We ran RPBE//r2SCAN+rVV10 on the reaction SnCl4(g) → SnCl3* + Cl* (dissociative adsorption; SnCl3 goes to the Ge rest atom and Cl to the Ge adatom) at an adatom and the nearest rest atom (bare Ge and bare Ge) on clean Ge(111)-(2×2) with adatoms (1.66 nm² cell) (remark: not checked against measurements) and found that its adsorption energy before reaction (negative if bound) is -0.07 eV and its reaction energy (from the separated reactants to the product) is -1.03 eV.

When the etch step Br(g) → Br (on its neighbour Si), with the surface's Si-Si parted (the first reaction of Br• near the Si-Si dimer bond of (*Si)2(*SiF)SiF) on silicon (100)-(2×1) with a single fluorine on each dimer atom (1.18 nm² cell) is calculated with r2SCAN+rVV10 (remark: not checked against measurements; the path was followed in a higher electronic state; without the halogen atom's spin-orbit coupling), the reaction energy (from the separated reactants to the product) is -1.33 eV.